First-principles data

| Crystal | Symmetry | System | Functional | Remark | Result |
|---|---|---|---|---|---|
| interstitial H in the subsurface of Al-terminated Al$_{3}$Ta(110) | - | 1.4 hydrogen atoms per nm², in the most stable of the sites lying 2.15 to 5 Å under the surface | rev-vdW-DF2 | - | lowest of the three vibrational frequencies of H (host atoms fixed) 509 cm-1; frequency ν of the second stiffest of the three localized H modes with the host held fixed 673 cm-1; H local vibrational mode (LVM) frequency, highest of three, host frozen 1647 cm-1 |
| pristine TiN(100) | - | ordered monolayer of the thiol C12H23F3S (R-SH → RS* + ½ H2, R = 12,12,12-trifluorododecyl) | rev-vdW-DF2 | not checked against measurements; a small difference, which magnifies errors | energy change per molecule added on taking the packing density from 3.20 to 3.74 per nm² (negative if energy is released) -1.8 eV; energy change per molecule added on taking the packing density from 3.74 to 4.48 per nm² (negative if energy is released) -2.5 eV |
| wurtzite GaN with 8.33% Mg and 4.17% Ta on the cation sublattice | - | 0 GPa, one Ga$_{42}$Mg$_{4}$Ta$_{2}$N$_{48}$ quasirandom supercell, lowest of the unconstrained ferroelectric switching paths found, 48 formula units | HSE06 on r²SCAN+rVV10 geometries | - | theoretical energy gap (at the transition state) 2.81 eV |
| rutile GeO$_{2}$ | P4$_{2}$/mnm | substitutional Al on the Ge site paired with substitutional Al on the Ge site (AlGe–AlGe), charge -1, spin 1/2, about Cs symmetry, nucleus: Al with 6 O at 1.84 to 2.01 Å, part of the defect, 2.01 Å from the atom with the most spin | DD-PBE0 on HSE06 geometries | the isotropic part lacks core polarization | ²⁷Al isotropic hyperfine coupling constant -12.8 MHz; axial part b of the aluminum-27 hyperfine interaction (A∥ = A$_{iso}$ + 2b) 0.96 MHz |
| low quartz (SiO$_{2}$) | - | K in an interstitial position paired with substitutional C on the O site ($\mathrm{K_{i}}$–$\mathrm{C_{O}}$), charge +1, spin 1, about C1 symmetry, nucleus: O with 2 Si at 1.61 to 1.62 Å, 2.71 Å from the atom with the most spin | PBEsol on HSE06 geometries | - | isotropic ¹⁷O HFCC -8.21 MHz; axial component of the ¹⁷O hyperfine tensor, (A∥ − A$_{iso}$)/2 -3.68 MHz; nuclear quadrupole coupling constant of ¹⁷O -5.11 MHz; net unpaired spin inside the atomic Voronoi polyhedron 0.053 electrons |
| reaction cyclo[CH(SiCl$_{2}$)CHCHCHCH]* → (Cp)* + SiCl$_{2}$* on Si-terminated Mo$_{5}$Si$_{3}$(110) | - | - | rev-vdW-DF2 | not checked against measurements | reaction energy E$_{rxn}$, non-interacting separate adsorbates 0.33 eV |
| F transfer to the surface (WF$_{6}$* → WF$_{5}$* + F*) on the Si-terminated (112) slab of tetragonal WSi$_{2}$ with a preadsorbed H layer of 7.2 atoms nm⁻² | - | A = 1.24 nm² | RPBE//rev-vdW-DF2 | the layer rearranges into a higher form than its reference, and a lower one may exist; only an estimate, as no saddle converged; the reactant is unbound in this method, so this means little | activation energy (E$_{a}$) relative to the adsorbed reactant state 0.46 eV |
| fluorinated wurtzite ZnO(10$\bar{1}$0) slab, 11.9 F per nm² | - | Cl atom (bonded to Hf; Cl-Hf 2.41 Å) of intact adsorbed HfCl4, coverage = 0.75/nm2 | r²SCAN ΔSCF on r²SCAN+rVV10 geometries | its lab check passed, but had no case like this; the surface is metastable, as it has a lower form; at best metastable, as a reacted form is lower; a bond of the surface opens | Cl 2p3/2 BE (vs. E$_{vac}$ of the adsorbate-free surface, one-point calibration to experiment) 205.63 eV |
| aqueous cleavage of the Ge-Ge bond of GeH3-GeH3 (a cluster model of germanium) by acid hydrolysis with H3O⁺ | - | with 3 extra water molecules treated explicitly, 1 mol L⁻¹ etchant, direct pathway involving no adduct | ωB97M-V/SMD//B3LYP-D4 | this method missed its lab check; ωB97M-V's barriers for Ge and SiGe are far above those from measured etch rates | activation free energy at 25 °C (largest rise from the reactants or any earlier minimum) 192.7 kJ mol⁻¹; lg(k/s⁻¹) per bond from Eyring theory at 25 °C and c(etchant) = 1 mol/L -21.0; decimal logarithm of the second-order Eyring rate coefficient per bond in dm³ mol⁻¹ s⁻¹ at 25 °C and infinite dilution -21.0 |
| the gas-phase dissociative electron attachment e⁻ + ScCl2(NMe2) → ScCl(NMe2)⁻ + Cl | - | - | CCSD(T)//ωB97X-D3(BJ) | not checked against measurements; spin-contaminated | minimum energy thermochemically required for the reaction at 0 K 4.39 eV |
| Ni$_{3}$Sn$_{4}$ | C2/m | Ni$_{3}$Sn$_{4}$-type structure, b < c < a setting, β = 105°, uniaxial tension along [100], all other stress components relaxed | DFT (PBEsol) | - | σ$_{true}$ at 12.5% tensile strain 12.1 GPa; σ$_{true}$ at 13.1% tensile strain 12.0 GPa; σ$_{true}$ at 13.8% tensile strain 8.93 GPa; σ$_{true}$ at 15% tensile strain 8.39 GPa |
| Cu(cyclo[CH2CH2CHCHCH2CHCHCH])(hfac) adsorbed on Al/Cu-terminated η2-CuAl(001) (axes b < c < a) | - | hfac: hexafluoroacetylacetonate | rev-vdW-DF2 | close to its periodic image, so may depend on the cell's size | d(Cu–O) in the adsorbate 2.13 Å; maximum O-C bond length within the adsorbate 1.42 Å; maximum C-F bond length within the adsorbate 1.37 Å |
| Se-substituted tetragonal HfO$_{2}$ (P42/nmc) with Se on 1.56% of the anion sites | - | unstrained Hf$_{32}$O$_{63}$Se supercell | r2SCAN meta-GGA | not checked against measurements; the tetragonal cell is distorted, and is tetragonal only on average | short lattice constant of the pseudocubic cell 5.109 Å; intermediate pseudo-cubic cell parameter 5.130 Å; longest cell edge in the pseudocubic setting 5.300 Å |
| transfer of one hydrogen atom from AlH(CH$_{3}$)$_{2}$* to the surface, leaving Al(CH$_{3}$)$_{2}$*, on NiAl(110) (Al/Ni-terminated, 5.3 preadsorbed CH$_{3}$/nm²) | - | A = 0.94 nm² | harmonic transition-state theory on rev-vdW-DF2 | this method missed its lab check on clean surfaces' barriers | decadic logarithm of the forward rate coefficient in s⁻¹ at 200 °C 10.8; decadic logarithm of the forward rate coefficient in s⁻¹ at 300 °C 11.2; decadic logarithm of the forward rate coefficient in s⁻¹ at 400 °C 11.5; log10 of the reverse rate constant in s⁻¹ at 300 °C, per site at unit coverages 10.3; log10 of the reactive sticking probability at 300 °C, assuming no blocking by the layer 0.0 |
| adsorbate-free hexagonal La$_{2}$O$_{3}$(0001) | - | band of the antisymmetric C-H stretch of CH3 bonded to N (the lower in wavenumber of 2 such; one mode per cell) at the reacting site after the step SiMe3(NMe2) → SiMe3* + NMe2*, simulation cell of 1.2 nm² | rev-vdW-DF2 | such values missed their lab check in r2SCAN+rVV10; the product may have lower forms | harmonic vibrational frequency 2868 cm-1 |
| Ni$_{3}$Al | Pm$\bar{3}$m | randomly located oxygen interstitial defects (O_i), 12.0 defects per 100 lattice sites, initialized ferromagnetically | LDA on PBEsol geometries | any ferromagnetism of this host is weak, and may not be real | g(E$_{F}$), electronic density of states per atom at the Fermi level 1.1 states/(eV atom) |
| m-HfO$_{2}$ | - | substitutional W on the Hf site paired with substitutional Sc on the Hf site (WHf–ScHf), defect charge of +1 | r2SCAN meta-GGA | - | Bader partial charge q on one oxygen atom lying 1.2 Å from the defect center -1.20 e; Bader partial charge q on one oxygen atom lying 1.3 Å from the defect center -1.14 e; Bader partial charge q on one oxygen atom lying 2.4 Å from the defect center -1.16 e; Bader partial charge q on one oxygen atom lying 2.5 Å from the defect center -1.29 e; average partial charge from Bader analysis of 2 oxygen atoms 2.6 Å away from the defect center -1.33 e; net Bader charge of one oxygen atom located 3.0 Å from the center of the defect, for the lower-valued of 2 kinds of site there -1.36 e |
| single Ga atom adsorbed on monolayer WS$_{2}$ | - | - | DFT (PBEsol) | the same calculation in r2SCAN+rVV10 missed its lab check on metal adatoms | adsorption energy relative to the free atom (negative = bound) -1.148 eV |
| amorphous InGaZnO4 with 6.9 OH per nm² | - | band of the O-H stretch of weakly hydrogen-bonded OH bonded to Ga and In (one mode per cell) at the reacting site after the step O-SiH2(NEt2)* + H2O → O-SiH2(OH)* + HNEt2 (earlier: SiH2(NEt2)2 binds at O-H and loses NEt2 as HNEt2), 1.2 nm² cell | DFT (PBEsol) | one small patch, and a learned potential made the glass; the product may have lower forms | d$_{avg}$ of the bonds involved in the stretching mode 0.980 Å |
| MgCp2 adsorbed on fluorinated rutile SnO2(110), with 4.7 terminal F and 4.7 bridging F per nm² | - | molecularly adsorbed at 0.78 per nm² | r²SCAN+rVV10 | partly dissociated, with a bond stretched by over 18%; the gap nearly closes, so it's sensitive to the cell and method; at best metastable, as a reacted form is lower in r2SCAN+rVV10 | dispersion component of the adsorption energy from the nonlocal correlation functional -0.45 eV |
| SiH$_{3}$N(CH$_{3}$)$_{2}$* → N(CH$_{3}$)$_{2}$* + SiH$_{3}$* on the (111) face of NiSi, Ni/Si-terminated, with 1.9 Cp nm⁻² preadsorbed | - | A = 1.54 nm² | optB88-vdW//rev-vdW-DF2 | the same calculation in rev-vdW-DF2 missed its lab check on clean surfaces' barriers; a lower path, on which other bonds change too, may exist; any barrier to entering the layer is left out | TS energy vs. gas-phase reactant -0.45 eV |
| monoclinic Ga$_{2}$O$_{3}$ | - | Ga vacancy paired with substitutional Zr on the Ga site (VGa–ZrGa), on two Ga sites with 4 and 6 O neighbours (mean bond lengths 1.84 and 2.00 Å, respectively), total moment 1 μB at q = -1 and 0 μB at q = -2, metastable geometry at q = -1 and -2 | HISS | one charge is never the lowest (negative U); such values missed their lab check | emission bandwidth at 0 K for electron capture by a center of charge -1 0.60 eV |
| a shorted capacitor of polar (Pca21) HfO2 (001) between Ti-ended TiN(111) electrodes | - | 8 cation planes thick, rock-salt TiN strained to fit the film, abrupt single-domain model, polarization counted from cubic fluorite, with 1 O added for each outermost cation at its top interface, polarized away from the top interface | TASK on r²SCAN+rVV10 geometries | not checked against measurements | top-contact Schottky barrier for electrons minus that of the stoichiometric contact 0.48 eV |
| NbSi$_{2}$ | P6$_{2}$22 | $\mathrm{Au_{i}}$ migration | PBEsol on r²SCAN geometries | not checked against measurements | migration barrier in all three dimensions 1.04 eV; highest saddle-point energy along the Au diffusion path relative to bulk Au 5.11 eV |
| amorphous In-Ga-Zn-O (In:Ga:Zn = 2:1:2) | - | H atom (neighbours Ga at 1.61 Å (which has 3 O), Zn at 1.86 Å (4 O); nearest O at 2.78 and 2.83 Å) at an O vacancy holding one H (charge +1; as H on metal; the missing O was bonded to 2 Ga and 1 Zn; nearest metals Ga at 1.7 Å, Zn at 2.1 Å, Ga at 2.8 Å, Zn at 2.9 Å and In at 3.4 Å) | LAK on r²SCAN geometries | such values missed their lab check, which had only other elements; a learned potential made the glass; includes a lasting rearrangement of the glass | nuclear quadrupole coupling constant C_Q of ²H 0.080 MHz; asymmetry parameter of the nuclear quadrupole interaction 0.12 |
| germanium and cerium co-doped Hf$_{0.5}$Zr$_{0.5}$O$_{2}$, monoclinic P21/c polymorph, 3.12% and 3.12% of cation sites respectively | - | zero external stress, random alloy modelled by one Hf$_{15}$Zr$_{15}$GeCeO$_{64}$ SQS | DFT (PBEsol) | not checked against measurements | tr(ε$_{∞}$)/3 5.19 |
| anatase TiO2 | I41/amd | Mn on Ti's site, charge 0, spin 3/2, about D2d symmetry, nucleus: O with 1 Mn at 1.89 Å and 2 Ti at 1.94 to 1.95 Å, 1.89 Å from the atom with the most spin, mean of 2 alike | PBEsol on HSE06 geometries | - | isotropic ¹⁷O HFCC 0.08 MHz; axial component of the ¹⁷O hyperfine tensor, (A∥ − A$_{iso}$)/2 2.82 MHz; nuclear quadrupole coupling constant of ¹⁷O 2.17 MHz; net unpaired spin inside the atomic Voronoi polyhedron 0.032 electrons |
| NiSi$_{2}$ | Fm$\bar{3}$m | substitutional Ga on the Si site (GaSi) | r2SCAN meta-GGA | - | Ga Bader charge 0.50 e; Ga magnetic moment 0 μ_B; relaxation volume 0.8 Å³; d$_{min}$(Ga-Ni) 2.40 Å; d$_{min}$(Ga-Si) 2.69 Å |
| gas-phase ligand exchange CoCl2 + Al(N(CH3)2)3 → Co(N(CH3)2)Cl + Al(N(CH3)2)2Cl | - | - | transition-state theory with Eckart tunneling on PBE0-D3(BJ)//ωB97X-D3(BJ) | not checked against measurements; in ωB97M-V at 300 °C it's limited by collisions, so only an upper bound; part of the path wasn't followed, so the barrier may be higher; overstated, as the saddle lies below the reactants; the pair may be trapped as a complex | base-10 logarithm of the limiting high-pressure rate constant k$_{∞}$ in cm³ molecule⁻¹ s⁻¹ at 100 °C -9.6; base-10 logarithm of the limiting high-pressure rate constant k$_{∞}$ in cm³ molecule⁻¹ s⁻¹ at 200 °C -9.5; base-10 logarithm of the limiting high-pressure rate constant k$_{∞}$ in cm³ molecule⁻¹ s⁻¹ at 300 °C -9.5; base-10 logarithm of the limiting high-pressure rate constant k$_{∞}$ in cm³ molecule⁻¹ s⁻¹ at 400 °C -9.5 |
| the reaction O2* → 2 O* on Rh(211) precovered with 1.7 (MeCp) per nm² | - | 1.78 nm² cell | harmonic transition-state theory on optB88-vdW//rev-vdW-DF2 | the same calculation in rev-vdW-DF2 missed its lab check on clean surfaces' barriers; the layer has a lower arrangement that the search missed; counts from the reactant's rearranged layer; the top may be too high, as its layer is in a higher form than the reactant's; any barrier to entering the layer is left out | log10 of the reactive sticking probability at 300 °C, assuming no blocking by the layer 0.0 |
| clean GaAs(110) surface | - | C atom (in CH3; bonded to 3 H, and to Ga of the surface) of the adsorbed product of the step AlMe3 → AlMe2* + Me*, coverage = 0.74/nm2 | r²SCAN ΔSCF on r²SCAN+rVV10 geometries | its lab check passed, but had no case like this; the product may have lower forms | C 1s BE (vs. E$_{vac}$ of the adsorbate-free surface, one-point calibration to experiment) 287.95 eV |
| alpha-Al2O3 | R-3c | La on Al's site next to Zn on Al's site, charge 0, spin 1/2, about C1 symmetry, nucleus: Al with 6 O at 1.85 to 1.98 Å, 1.85 Å from the atom with the most spin | PBEsol on HSE06 geometries | the isotropic part lacks core polarization | ²⁷Al isotropic hyperfine coupling constant -11.8 MHz; axial part b of the aluminum-27 hyperfine interaction (A∥ = A$_{iso}$ + 2b) 0.65 MHz |